Calculated properties

1. reaction [Zn(C3H4N2)2(H2O)4]²⁺ ⇌ [Zn(C3H4N2)2(OH)(H2O)2]⁺ + H2O + H⁺ in aqueous solution, ligand, in any protonation state: pyrazole: ωB97M-V/C-PCM//B3LYP-D4 with no outer waters and a literature proton hydration energy (remark: the same calculation in ωB97M-V/SMD missed its lab check) pK_a at 25 °C 6.8
2. vapor-phase oxidative addition (OA) step RuCl2(CO)2 + SiH2Cl2 → Ru(SiH2Cl)Cl3(CO)2: PW6B95-D3(BJ)//ωB97X-D3(BJ) (ωB97X-V for some structures) (remark: the same calculation in ωB97M-V missed its lab check on activation energies; a lower saddle may exist) 298 K activation enthalpy for the triplet channel measured from the separated-reactant asymptote 142.9 kJ mol⁻¹
3. hydroxylated monoclinic HfO2(-111), with 2.3 terminal OH and 2.3 bridging OH per nm², band of the bend of OH bonded to two Hf (mixed with the antisymmetric Hf-O stretch of O bonded to two Hf; the 4th highest in wavenumber of 4 such; one mode per cell) at the reacting site after the step O-H* + Hf(OMe)4 → O-Hf(OMe)3* + MeOH, 1.3 nm² cell: rev-vdW-DF2 (remark: such values missed their lab check in r2SCAN+rVV10; the product may have lower forms) harmonic vibrational frequency 779 1/cm
4. CH3CH2I* decomposition to C2H5* and I* on the (111) face of iridium carrying 3.1 acetylacetonate groups per square nanometer, 1.61 nm² cell, acac: acetylacetonate: r²SCAN+rVV10//rev-vdW-DF2 (remark: the same calculation in rev-vdW-DF2 missed its lab check on clean surfaces' barriers; the layer has a lower arrangement that the search missed; the layer rearranges into a higher form than its reference, and a lower one may exist; the search may have missed a lower arrangement of the layer; it binds differently on the clean surface; the clean surface's cell may differ in width; further bonds break past the saddle) change in apparent activation energy relative to the clean surface, both measured from the gas phase 1.39 eV
5. N/Mo(100) at a coverage of 15.2 atoms/nm², recoil ejection of N from the surface, N knocked outward at 0° to the surface normal, no atom higher, 3 N-Mo bonds to the substrate, 0.79 nm² supercell at 0 K: DFT-r2SCAN mean nitrogen-molybdenum bond length to the surface before the kick 2.01 Å, net Bader charge of the kicked nitrogen atom prior to recoil -1.19 e, average QTAIM charge of the Mo atoms directly bonded to it before the impulse 1.17 e
6. gaseous GeF(dmamp), name: (1-dimethylamino-2-methyl-2-propoxo)fluorogermanium: G0W0@ωB97X-D3(BJ)//ωB97X-D3(BJ) ionization energy of occupied level 1, counted from the highest, degenerate levels grouped 8.9 eV, ionization energy of occupied level 2, counted from the highest, degenerate levels grouped 9.7 eV, ionization energy of occupied level 3, counted from the highest, degenerate levels grouped 10.5 eV, ionization energy of occupied level 4, counted from the highest, degenerate levels grouped 11.4 eV, ionization energy of occupied level 5, counted from the highest, degenerate levels grouped 12.4 eV, ionization energy of occupied level 6, counted from the highest, degenerate levels grouped 12.6 eV
7. Ni(111) with one atom added on the surface, reaction Ni* + 2 HCl(g) + 2 N2H4(g) → NiCl2(N2H4)2(g) + H2(g) at the added Ni atom (originally bonded to 3 Ni), in-plane supercell area: 1.30 nm2: RPBE//r²SCAN+rVV10 (remark: not checked against measurements; another spin state is close in energy) energy of the overall reaction per atom removed -2.14 eV
8. AlH2(Me-amd) adsorbed on Rh(111), Me-amd: N,N'-dimethylacetamidinate: detailed balance with unit sticking on RPBE//rev-vdW-DF2 (remark: the same calculation in rev-vdW-DF2 missed its lab check on binding energies; a bond is so stretched that an adsorbate may be little more than its pieces; some starts fell apart, so it may be short-lived) log10 of the rate constant for desorption in s⁻¹ at 400 °C -2.7
9. Ru(0001) with 1 ML of H in fcc sites, O atom (in a molecule with no bond to the surface; bonded to C and Al) of intact adsorbed AlMe2(OiPr), surface coverage 0.99 nm⁻²: RPBE ΔSCF on r²SCAN+rVV10 geometries (remark: its lab check passed, but had no case like this; at best metastable, as a reacted form is lower) O 1s BE (vs. EF, one-point calibration to experiment) 530.37 eV
10. EtOH adsorbed on Si(111), with one OH on each top Si atom, molecular adsorption, coverage 0.87 nm⁻²: r²SCAN+rVV10 (remark: an idealized termination) shortest O-H···O hydrogen bond length, from the adsorbate's H to the acceptor 1.69 Å, largest change in O–H bond distance upon adsorption 0.027 Å, largest change in C–O bond distance upon adsorption 0.013 Å
11. TaN (P-6m2), Ge migration by the vacancy mechanism, on N's site, paired with a vacancy of N: PBEsol on r²SCAN geometries (remark: not checked against measurements; may not be converged with the cell's size) binding energy of the solute–vacancy pair (positive values mean binding) 0.49 eV
12. hydroxylated monoclinic ZrO2(-111), with 4.5 bridging OH per nm², surface O atom (bonded to 2 Zr, and to Zr of the adsorbate; 0.3 Å below the adsorbate-free surface's top heavy atom) beside the adsorbed product of the step O-H* + O-Zr(C5H5)(NMe2)2* → (O)2Zr(C5H5)(NMe2)* + HNMe2 (earlier: ZrCp(NMe2)3 binds at O-H and loses NMe2 as HNMe2), coverage 0.75 per nm²: PBEsol ΔSCF on r²SCAN+rVV10 geometries (remark: its lab check passed, but had no case like this; the product may have lower forms) O 1s BE (vs. E_vac of the adsorbate-free surface, one-point calibration to experiment) 534.69 eV, ΔBE(O 1s) vs. the substrate peak -0.14 eV
13. wurtzite GaN (P63mc), Be on Ga's site next to F on N's site, in its lowest form at each charge: DFT-HSE06 (remark: not checked against measurements) formation energy relative to the unstrained crystal at -1.5% hydrostatic volume strain, charge -1, Fermi energy at the valence band edge -43 meV, formation energy relative to the unstrained crystal at +1.5% hydrostatic volume strain, charge -1, Fermi energy at the valence band edge 31 meV, formation energy at -2% (001) biaxial strain relative to the unstrained crystal, charge state -1, Fermi level at the valence band maximum -178 meV, formation enthalpy change of the defect in charge state -1 with uniaxial loading along [100] to -1% strain, preferred orientation, Fermi energy at the valence-band edge -194 meV, formation enthalpy change of the defect in charge state -1 with uniaxial loading along [100] to +1% strain, preferred orientation, Fermi energy at the valence-band edge -86 meV
14. beta-Si3N4, Mg–C complex (Mg(Si)–C(Si)), charge -1, spin 1/2, about C1 symmetry, nucleus: Si with 4 N at 1.68 to 1.75 Å, 3.24 Å from the atom with the most spin: r²SCAN on HSE06 geometries (remark: the isotropic part lacks core polarization) ²⁹Si Fermi contact term 11.9 MHz, ²⁹Si anisotropic hyperfine parameter b (with A∥ = a + 2b) -0.75 MHz
15. reaction Ni(tmeda)Cl2* → NiCl2* + tmeda* on Ni/Si-terminated NiSi(111) precovered with 3.9 I per nm², 1.54 nm² cell, tmeda: tetramethylethylenediamine: RPBE//rev-vdW-DF2 (remark: the path may rise further; any barrier to entering the layer is left out; only an estimate, as no saddle converged; may be bound too weakly, as this method favours another spin) saddle-point energy with respect to the gaseous reactant 1.19 eV
16. ZnS (F-43m), [110] tensile deformation with full transverse and shear relaxation: DFT-r2SCAN (remark: not checked against measurements) nominal tensile strain at the stress maximum 27.5 %